* tetragonal Co$_{2}$RhIr(100) surface in I$\bar{4}$m2, no. 119, 3.6 Å film: HSEsol (remark: doubtful: it includes the strain energy of another functional's geometry) surface energy per unit area 2.23 J/m^2